Calculated properties

Crystal & Case & Theory & Remark & Result \\
\hline
aqueous cleavage of the Ga-O bond of Ga(OH)2(H2O)-OZn(OH)(H2O)2 (a cluster model of an oxide of In, Ga, Zn or Sn, such as IGZO or ITO) by HF2⁻ & microsolvated by 3 extra waters, 1 mol/L etchant, metal binds the entering ligand first & LC-ωPBE-D3(BJ)/SMD//B3LYP-D4 & this method missed its lab check; includes the metal's uptake of water; the metal may hold too few waters; forms with a further bridge, which can be much lower, were left out & ΔG(separated reactants → reactant complex) at 25 °C -14.4 kJ/mol; Gibbs free energy of the first transition state (Ga-F bond formation) relative to the separated reactants at 25 °C 5.8 kJ/mol; G(intermediate) − G(separated reactants) at 25 °C (bond intact, new non-aqua ligand on the metal) -9.4 kJ/mol; ΔG of TS2 vs. separated reactants (Ga–O cleavage, 25 °C) 10.4 kJ/mol; relative free energy of the product complex (PC) at 25 °C, with the sum of the isolated reactants set to zero -3.0 kJ/mol \\
the aqueous oxidation of the Si-Si bond of SiH2(SiH3)-SiH3 (a cluster model of silicon) by Cl2 & 3 further explicit waters, etchant at 1 mol/L, one-step oxidation & r2SCAN-D4/SMD//B3LYP-D4 & this method missed its lab check & ΔG(separated reactants → reactant complex) at 25 °C 27.5 kJ/mol; Gibbs energy of the transition state relative to the separated reactants (Si-O forms, Si-Cl forms, Si-Si breaks, Cl-Cl breaks and 2 H transfers, 25 °C) 78.8 kJ/mol; relative free energy of the product complex (PC) at 25 °C, with the sum of the isolated reactants set to zero -337.7 kJ/mol \\
reaction of HF with Ge(SiH3)2F–SiH3 (model compound for SiGe) that cleaves the Ge–Si linkage in aqueous solution & associative pathway, 3 additional explicit waters, etchant concentration 1 mol/L & ωB97M-V/C-PCM//B3LYP-D4 & this method missed its lab check & ΔG(separated reactants → reactant complex) at 25 °C 28.9 kJ/mol; ΔG(INT) vs. separated reactants (adduct, 25 °C) 53.6 kJ/mol; Gibbs free energy ΔG at 25 °C of the second transition state, in which the Ge–Si bond breaks and H is transferred, referenced to infinitely separated reactants 166.2 kJ/mol; relative free energy of the product complex (PC) at 25 °C, with the sum of the isolated reactants set to zero 1.4 kJ/mol \\
aqueous hydrolysis of the Si-N bond of Si(NHSiH3)2F-NHSiH3 (Si3N4 cluster model) assisted by ethylenediamine (EDA) & associative pathway, 3 additional explicit waters, etchant concentration 1 mol/L & ωB97M-V/SMD//B3LYP-D4 & this method missed its lab check & ΔG(separated reactants → reactant complex) at 25 °C 24.8 kJ/mol; Gibbs free energy of the first transition state (Si-O bond formation) relative to the separated reactants at 25 °C 43.2 kJ/mol; ΔG for forming the first intermediate, an adduct, from the separate reactants at 25 °C 27.9 kJ/mol; free energy of intermediate 2 (an adduct) with respect to the isolated reactants at 25 °C 4.2 kJ/mol; Gibbs free energy of TS3 (H transfer) relative to the separated reactants at 25 °C 32.3 kJ/mol; ΔG(INT3, adduct) vs. separated reactants at 25 °C 10.0 kJ/mol \\
H3PO4-facilitated splitting of the Si–N linkage of Si(NH2)3-NHSi(OH)3 (a molecular model of silicon nitride) by water in aqueous media & associative pathway, 3 additional explicit waters, etchant concentration 1 mol/L & LC-ωPBE-D3(BJ)/SMD//B3LYP-D4 & this method missed its lab check & ΔG(separated reactants → reactant complex) at 25 °C -28.7 kJ/mol; Gibbs free energy of the first transition state (Si-O bond formation) relative to the separated reactants at 25 °C 3.3 kJ/mol; ΔG for forming the first intermediate, an adduct, from the separate reactants at 25 °C -40.0 kJ/mol; free energy of intermediate 2 (an adduct) with respect to the isolated reactants at 25 °C -83.4 kJ/mol; free energy of the third transition state (2 hydrogen transfers) relative to the isolated reactants at 25 °C -42.8 kJ/mol; ΔG(INT3, adduct) vs. separated reactants at 25 °C -64.4 kJ/mol \\
reaction of HCl with Si(OSiH3)(OH)2–OSiH3 (model compound for SiO2) that cleaves the Si–O linkage in aqueous solution & associative route in 1 M pre-associated etchant with 3 extra explicit solvent waters & ωB97M-V/C-PCM//B3LYP-D4 & this method missed its lab check & ΔG(separated reactants → reactant complex) at 25 °C 16.8 kJ/mol; ΔG(INT) vs. separated reactants (adduct, 25 °C) 81.2 kJ/mol; ΔG of TS2 vs. separated reactants (Si–O cleavage, 25 °C) 84.1 kJ/mol; relative free energy of the product complex (PC) at 25 °C, with the sum of the isolated reactants set to zero 59.7 kJ/mol \\
Sn–N bond scission in Sn(OH)3-NHSn(OH)3 (oxidized Sn nitride surface cluster) by aqueous H2O2 with retention of the O–O bond & microsolvated by 3 extra waters, 1 mol/L etchant, metal binds the entering ligand first & ωB97M-V/SMD//B3LYP-D4 & this method missed its lab check; includes the metal's uptake of water; the metal may hold too few waters; forms with a further bridge, which can be much lower, were left out & ΔG(separated reactants → reactant complex) at 25 °C -92.4 kJ/mol; Gibbs energy of the first transition state relative to the separated reactants (Sn-O forms, Sn-O breaks and H transfer, 25 °C) 9.3 kJ/mol; G(intermediate) − G(separated reactants) at 25 °C (bond intact, new non-aqua ligand on the metal) -80.6 kJ/mol; ΔG of TS2 vs. separated reactants (Sn–N cleavage, 25 °C) -25.2 kJ/mol; relative free energy of the product complex (PC) at 25 °C, with the sum of the isolated reactants set to zero -83.0 kJ/mol \\
oxidation of the germanium model compound GeH(GeH3)2–GeH3 at its Ge–Ge bond by the HO2⁻ anion in water & 3 additional explicit water molecules, 1 M etchant, single-step oxidation & ωB97M-V/C-PCM//B3LYP-D4 & this method missed its lab check & ΔG(separated reactants → reactant complex) at 25 °C 29.3 kJ/mol; Gibbs energy of the transition state relative to the separated reactants (2 Ge-O bonds form, Ge-Ge breaks and O-O breaks, 25 °C) 110.3 kJ/mol; relative free energy of the product complex (PC) at 25 °C, with the sum of the isolated reactants set to zero -312.2 kJ/mol \\